Computed values

When a short-circuited HfN(111)/ZrO₂(001)/HfN(111) capacitor with a polar Pca2_1 film and N-terminated electrodes (8 cation planes thick, rock-salt HfN strained to fit the film, abrupt single-domain model, polarization counted from cubic fluorite, at the interface that the polarization points away from) is calculated with r²SCAN+rVV10 (remark: not checked against measurements; an electrode reconstructed), the interfacial separation (outermost film cations to first electrode plane) is 3.94 angstrom, the out-of-plane buckling of the electrode's atomic layer adjacent to the film is 0.37 angstrom, the total Bader charge in the interface-side half of the electrode slab is 2.50 e/nm², the average net charge on the film's outermost oxygen atoms from Bader analysis is -1.31 e and the max. height of film O above the film's terminating cation layer is 1.27 angstrom. When the reaction Ge-Se + NH3 → Ge-NH2 + H-Se of one molecule with one Ge-Se bond in vitreous GeSe (lowest found in a search over such bonds) is calculated with r²SCAN on r²SCAN+rVV10 geometries (remark: the same calculation in r2SCAN+rVV10 missed its lab check on reaction energies; a learned potential made the glass), the overall reaction energy from the free gas molecule and guest-free glass to the product (negative if downhill) is 0.68 eV.